{"compound": "second saddle point along the reaction coordinate for Si–O cleavage by OH⁻ in water (SiO2 modeled as a Si(OH)3-OSi(OH)2F cluster)", "system": "3 further explicit waters, etchant at 1 mol/L, associative path; at this point: Si-O breaks", "method": "B3LYP-D4/C-PCM", "Si–O distance to the leaving group [Å]": 2.204, "unsigned wavenumber of the imaginary mode [cm⁻¹]": 144}
{"compound": "Ag-segregated Ru(0001)/TaN(0001) coincidence interface, with TaN in the WC prototype and Ta-terminated", "system": "one solute per 1.01 nm² of interface, lattice-matched at 16:13 surface cells with a 13.9° twist, mismatch strain of 2.2% and 2.2% taken up by TaN", "method": "DFT-r2SCAN", "remark": "not checked against measurements; an idealized interface, with no sites tried inside the TaN; the host has moments that may be an artifact; the conductor would break within itself first", "free-surface segregation energy in ruthenium, solute on the Ru fracture surface, referenced to a bulk substitutional site (negative if bound) [eV]": -1.76}